[r2SCAN] CaLaPt2Si2 (No. 164): number of electrons in occupied 5d states per La atom = 2.0, centre of gravity of the occupied La 5d states with respect to the Fermi energy = -2.64 eV, number of electrons in occupied 4f states per La atom = 0.2, centre of gravity of the occupied La 4f states with respect to the Fermi energy = -1.97 eV, number of electrons in occupied 5d states per Pt atom = 9.0, centre of gravity of the occupied Pt 5d states with respect to the Fermi energy = -3.81 eV
[r2SCAN+rVV10] Ti3VS8 (No. 166): Ti 3d projected DOS at the Fermi level (states/eV per Ti atom) = 0.19, V 3d projected DOS at the Fermi level (states/eV per V atom) = 1.38, S 3p projected DOS at the Fermi level (states/eV per S atom) = 0.18
[r2SCAN] BaLaAlO4 (P21/m): splitting of the top two valence bands = 0.22 eV
[r2SCAN] YTaON2 (P1): number of electrons in occupied 2p states per N atom = 4.2, occupied N 2p band center relative to the valence band maximum = -2.15 eV
[r2SCAN+U+rVV10] KMoH2Cl8 (No. 2): Curie–Weiss temperature = 0.72 K
[r2SCAN] LaMgAuAl2 (No. 44): modulus of the magnesium nuclear quadrupole coupling e²Qq/h = 4.55 MHz, highest ν_NQR(Mg) = 1.24 MHz
[r2SCAN] Li3CuB3O7 (No. 2): volume = 9.7 Å3/atom
[r2SCAN] CaRhGeSi2 (No. 107): incompressibility = 104 GPa
[r2SCAN+rVV10] C15H14N2O4 (C2/c): number of electrons in occupied 2p states per N atom = 3.6, occupied N 2p band center relative to the valence band maximum = -3.11 eV
[r2SCAN+U] KHgUBr6 (No. 163): magnetization M = 0.00 μB/atom
[r2SCAN] TlErCr2O8 (P-3m1): in-plane (ab) hole effective mass = 3.3 m₀, hole effective mass along c = 3.7 m₀
[r2SCAN] LaPd2ZnAl (No. 119): ε_2^inter(0.5 eV) = 94, ε_2^inter(0.75 eV) = 51, ε_2^inter(1 eV) = 41, ε_2^inter(1.25 eV) = 29, ε_2^inter(1.5 eV) = 17, ε_2^inter(2 eV) = 9.4